Calculated properties

r2SCAN gives an O atom (bonded to 1 In, 2 Ga and 1 Zn; 3.61 Å from the defect) at interstitial H (charge +1; as a hydroxyl; nearest metals Zn at 2.5 Å, In at 2.7 Å, Ga at 3.2 Å, Ga at 3.4 Å and Zn at 3.5 Å) in low-density amorphous InGaZnO4 (5.24 g/cm³) (remark: not checked against measurements; a learned potential made the glass; without the cell's charged background, about 0.2 eV higher per unit of positive charge; with the core hole its sign may differ) an initial-state O 1s binding-energy shift (relative to its element's mean in the defect-free film) of 0.97 eV and an initial-state O 1s binding-energy shift (relative to the same atom without the defect) of 0.10 eV.

rev-vdW-DF2 predicts that Mo2 adsorbed on NH2-terminated α-cristobalite SiO2(101) with 4.9 groups per nm² (no chemical reaction with the support) (remark: the same calculation in r2SCAN+rVV10 missed its lab check; may include a change of the surface itself; the surface is metastable, as it has a lower form) has an energy of the heaped or upright form less the flat-lying form of -0.03 eV.

RPBE gives RuAl (Pm-3m) ([001] shear on (110) at fixed hydrostatic p = 8 GPa, other σ_ij relaxed, σ and ε taken with respect to the unsheared state at p) (remark: past the first instability in r2SCAN) a true shear stress (at 21% shear strain) of 18.7 GPa, a true shear stress (at 24.5% shear strain) of 18.7 GPa and a true shear stress (at 28% shear strain) of 18.3 GPa.

r2SCAN predicts that wurtzite GaN with B on 25% of the cation sites (stress-free, one quasi-random Ga36B12N48 cell, uniform polarization reversal through the layered hexagonal structure) (remark: the same calculation in r2SCAN+rVV10 missed its lab check; real films switch at far lower fields) has an intrinsic coercive field from the path's steepest slope (forward) of 28.5 MV/cm and an intrinsic coercive field from the path's steepest slope (backward) of 30.6 MV/cm.

transition-state theory on optB88-vdW//r2SCAN+rVV10 gives (dimethylamino)dimethyl(3,3,3-trifluoropropyl)silane adsorbed on clean Cu(111) (0.88 nm² supercell, gas pressure 10 Pa) (remark: not checked against measurements; crowded by its periodic images) a log10 of the equilibrium fractional coverage by the intact molecule, ignoring reactions (250 °C) of -5.9.

harmonic transition-state theory on optB88-vdW//rev-vdW-DF2 gives the CHCO* fragmentation step giving CH* + CO* on an Ru(10-11) slab (remark: the same calculation in rev-vdW-DF2 missed its lab check on barriers) a log10 of the forward rate constant in s⁻¹ (200 °C) of 9.2, a log10 of the forward rate constant in s⁻¹ (300 °C) of 10.0, a log10 of the forward rate constant in s⁻¹ (400 °C) of 10.5 and a log10 of the backward rate constant in s⁻¹ (300 °C, per site at unit coverages) of -1.7.

ωB97M-V/SMD//B3LYP-D4 with 12 explicit outer waters predicts that [AlF2(OH)(H2O)3](aq) (octahedral, S = 0) has a total intrinsic atomic orbital charge on the outer waters of 0.09 e.

B2GP-PLYP-D3(BJ)//ωB97X-D3(BJ) gives the gas-phase dissociative ionization e⁻ + ZrMeF2 → ZrMeF + F⁺ + 2 e⁻ (remark: not checked against measurements; a ground state's spin is unsure) a thermochemical threshold energy at 0 K of 24.35 eV.

RPBE//r2SCAN+rVV10 predicts that the reaction O(surface) + 2 HCl(g) → 2 Cl(surface) + H2O(g) on initially unmodified, bare monoclinic ZrO2(-111) in which 1.5 O per square nanometre have each given way to 2 Cl (surface area of 1.33 nm² per cell) (remark: not checked against measurements) has a mean reaction energy (from zero up to this coverage) of -1.26 eV and a mean reaction energy (from 0.8 per nm² up to this coverage) of -1.15 eV.

rev-vdW-DF2//r2SCAN+rVV10 predicts that the etch step (*Ge)(*GeH)(*Si)SiH + HF(g) + HF(g) → (*Ge)(*GeH)(*Si)SiF + HF(g) + H2(g) (HF replacing H, with a second HF as the proton's relay) on Si0.5Ge0.5(100)-(2×1), with one H on each dimer atom (at a site where one Si atom starts bonded to H at 1.49, Si at 2.36, Ge at 2.40, Ge at 2.45 Å, 1.22 nm² cell) (remark: r2SCAN+rVV10 missed its lab check on barriers; one random arrangement of the alloy) has an activation barrier (from the adsorbed state) of 1.01 eV, a transition-state energy (relative to the separated reactants) of 0.53 eV and a reverse barrier (from the adsorbed products) of 1.91 eV.

HISS predicts that Hf-on-In substitutional defect near the amorphous HfO2/amorphous In2O3 heterointerface (3.0 Å from interface 1 on the amorphous In2O3 side) (remark: one site in one model; shallow levels aren't counted; includes a wider rearrangement of the stack) has a stable charge with the Fermi level at the VBM of amorphous In2O3 of 3 e and a stable charge with the Fermi level at the CBM of amorphous In2O3 of 1 e.

r2SCAN-D4//ωB97X-D3(BJ) gives the gas-phase dissociation CuCl(NMe3) → Cu(NMe3) + Cl (remark: not checked against measurements) a bond dissociation energy at 0 K of 5.03 eV.